## Pd6Sn2Si in P-62m
r2SCAN results
V/N: 16 Å³ per atom

## Rh₆MgB₅ in C2/m, no. 12
r2SCAN results
V/N: 12 Å³ per atom

## CoCs₅O₂Te in P4/mmm, no. 123
r2SCAN+rVV10 results
V/N: 37 Å³ per atom

## C7H5MnNO5 in P21/c
r2SCAN+rVV10 results
V/N: 10 Å³ per atom

## V4O3F9 in P1
r2SCAN+U results
V/N: 12 Å³ per atom

## GaTa₂Sb₃ in P4̄m2, no. 115
r2SCAN results
V/N: 20 Å³ per atom

## SnZnCu₄ in F4̄3m, no. 216
r2SCAN results
V/N: 14 Å³ per atom

## CaMnTi2N4 in Cmcm
r2SCAN results
V/N: 11 Å³ per atom

## MnV₃Ta₂ in P6₃/mmc, no. 194
r2SCAN results
V/N: 14 Å³ per atom

## Ga₃ZnCa₄ in Pmm2, no. 25
r2SCAN results
V/N: 26 Å³ per atom

## Eu₂RbF₈ in C2/m, no. 12
r2SCAN results
V/N: 15 Å³ per atom

## Ni6InP in R-3m
r2SCAN results
V/N: 12 Å³ per atom

## PuCuPb₂O₈ in C2/m, no. 12
r2SCAN+U results
V/N: 14 Å³ per atom

## RbCe2O4 in Cmcm
r2SCAN+U results
V/N: 18 Å³ per atom

## BiSc₇ in Fm3̄m, no. 225
r2SCAN results
V/N: 25 Å³ per atom

## SnAu₄Mg₃ in Im3̄m, no. 229
r2SCAN results
V/N: 18 Å³ per atom

## CoMgTl₂F₆ in Fm3̄m, no. 225
r2SCAN+U results
V/N: 14 Å³ per atom

## ZnSrTlBr₅ in C2/c, no. 15
r2SCAN+rVV10 results
V/N: 35 Å³ per atom

## PmCe₃K₄S₈ in R3̄m, no. 166
r2SCAN+rVV10 results
V/N: 28 Å³ per atom

## BiY₅Te₅ in C2/m, no. 12
r2SCAN+rVV10 results
V/N: 32 Å³ per atom

## NpNaRbO₄ in I4mm, no. 107
r2SCAN results
V/N: 18 Å³ per atom

## CaCoRuC2 in I-4m2
r2SCAN results
V/N: 13 Å³ per atom

## Ag₃MgSc₂ in P3̄m1, no. 164
r2SCAN results
V/N: 19 Å³ per atom

## ZnNi₄La₂Ge₃ in P4̄m2, no. 115
r2SCAN results
V/N: 17 Å³ per atom

## FeLiI₄ in P4̄2c, no. 112
r2SCAN+U+rVV10 results
V/N: 38 Å³ per atom

## Hg3Nb2(SO4)F10 in Fdd2
r2SCAN+rVV10 results
V/N: 16 Å³ per atom

## Ag₂MgBa₂ in P4/mbm, no. 127
r2SCAN results
V/N: 34 Å³ per atom

## La4Zn3Si in P4/mmm
r2SCAN results
V/N: 26 Å³ per atom

## AgHfSc₄ in P4/mmm, no. 123
r2SCAN results
V/N: 23 Å³ per atom

## Cu₃NiLa₃ in Imm2, no. 44
r2SCAN results
V/N: 23 Å³ per atom

## TaAm₂ScO₆ in P2₁/c, no. 14
r2SCAN results
V/N: 13 Å³ per atom

## Sr2CuRuO6 in I4/m
r2SCAN+U results
V/N: 12 Å³ per atom